r2SCAN gives Va_Pd⁰ (12-fold site) in Pd₅Sr₂P₂ in P4/mmm (36-atom simulation cell) a near-Fermi-level density of states (DOS, window half-width ≈ 0.4 eV) of 0.366 states/eV per atom.
HSE06 predicts that Ni substituting for Zn (8-fold site) in Ca5Zn3 in Fmmm (1 in 12) has a near-Fermi-level density of states (DOS, window half-width ≈ 0.4 eV) of 0.641 states/eV per atom.
PBEsol gives Mo₅NbTa₂ in I4/mmm a near-Fermi-level density of states (DOS, window half-width ≈ 0.4 eV) of 0.559 states/eV per atom.
PBEsol gives ZnAg₄ in C2/m a near-Fermi-level density of states (DOS, window half-width ≈ 0.4 eV) of 0.259 states/eV per atom.
optB88-vdW predicts that NiTiZrHf in I4/mmm has a near-Fermi-level density of states (DOS, window half-width ≈ 0.4 eV) of 1.076 states/eV per atom.
r2SCAN+SOC gives a neutral Rh vacancy in Sr6RhPt in P-31c (32-atom cell) a near-Fermi-level density of states (DOS, window half-width ≈ 0.4 eV) of 0.655 states/eV per atom.
r2SCAN gives a neutral Ni vacancy (4-fold site) in Zr2PtNi3Si4 in P-4m2 (40-atom cell) a near-Fermi-level density of states (DOS, window half-width ≈ 0.4 eV) of 0.382 states/eV per atom.
r2SCAN predicts that Cu₂RhSc in P4/mmm has a near-Fermi-level density of states (DOS, window half-width ≈ 0.4 eV) of 0.205 states/eV per atom.